Simulation summary

Sr2TiSnO6 in I4/m
functional: SOGGA
average volume per atom: 12 Å³ per atom

TiNbW2N4 in Amm2
functional: DFT (r2SCAN)
heat of formation: -1.0 eV/atom

PtGeS2Se in C2/m
functional: optB88-vdW
m_e*: 0.43 m₀

WGe2 in I4/mmm, uniaxially strained by -0.75% along [100]
functional: DFT-PBEsol
average DOS within approximately ±0.2 eV of the Fermi level: 0.289 states/eV per atom
avg. Fermi velocity v_F: 4.641 10⁵ m/s
strain energy per atom: 0.769 meV/atom
stress along the uniaxial loading direction (positive for tension): -2.170 GPa

SnGe3Si6 in R3m, (0001)-plane biaxial strain: +1.2%
functional: MACE-MPA-0 (machine-learned potential)
average volume per atom: 23 Å³ per atom

BeCuGaS3 in Cm
functional: DFT (r2SCAN)
average volume per atom: 17 Å³ per atom

PtNi2Si3 in P4/mmm
functional: BEEF-vdW
theoretical E_g: 0.0 eV

NbSn3S8 in P-3m1
functional: MACE-MPA-0 (machine-learned potential)
remark: doubtful: it includes the strain energy of another functional's geometry
excess enthalpy over a mechanical mixture of P-3m1 SnS2 and P-3m1 NbS2: 30.12 meV/atom

InBN2 in P-4m2
functional: DFT-PBEsol
maximum zone-centre phonon frequency ω_max of the modelled cell: 881.1 cm^-1

V2Pd8NiRu in C2/m, +2.4% uniaxial strain along [010], other dimensions held
functional: DFT-PBEsol
lowest optical phonon frequency at Γ (imaginary shown as negative): -69.64 cm^-1

Hf2Sn in I4/mmm
functional: DFT (r2SCAN)
density: 12.20 g/cm3
average nearest-neighbor distance ⟨d_NN⟩: 3.035 Å
unit-cell parameter a: 3.658 Å
lattice parameter c: 9.678 Å
⟨d⟩ from the Hf site to its 14 NNs: 3.250 Å

W2SiP in P4mm
functional: DFT (LDA)
remark: without LO-TO splitting
ω_max(Γ): 384 cm^-1

Ga3AlN3Sb in Cm, (001)-plane biaxial strain: +1.2%
functional: DFT (r2SCAN)
unit-cell parameter a: 7.148 Å
b-axis lattice constant: 7.072 Å
lattice parameter c: 5.818 Å
density: 5.666 g/cm3
average nearest-neighbor distance ⟨d_NN⟩: 2.033 Å
min. Sb–1NN distance: 2.464 Å

Ga2Al2PSb3 in Fmm2
functional: WC
heat of formation: -0.2 eV/atom

ZrSeTe in P-3m1
functional: HSE06+D3(BJ)
remark: without LO-TO splitting
ω_max(Γ): 266 cm^-1

Rb3KS2 in P-4m2
functional: PBE0-1/3
theoretical E_g: 4.2 eV